Simulation summary

- α-quartz SiO2, arsenic–boron complex (As_Si–B_Si), charge 0, C1 symmetry, local vibrational mode: the 3rd highest of 3, in a phonon gap: r²SCAN (remark: its lab check passed, but had no case like this; the structure may be metastable in r2SCAN) harmonic wavenumber 938 1/cm, harmonic LVM frequency for ¹⁰B instead of ¹¹B at the defect B site 952 1/cm
- 2×1-reconstructed (100) face of silicon with each row consisting of identically oriented OH–Si–Si–H dimers, band of the O-H stretch of OH bonded to Si (4 modes per cell), cell area 1.2 nm²: rev-vdW-DF2 intensity-weighted mean harmonic frequency 3650 1/cm
- β-Si3N4 (space group P6_3/m), magnesium–phosphorus complex (Mg_Si–P_Si), charge -1, C1 symmetry, local vibrational mode: the 2nd highest of 4 found about its light atoms, mostly of atoms other than the defect's P: r²SCAN (remark: further local modes may be missing) harmonic wavenumber 1197 1/cm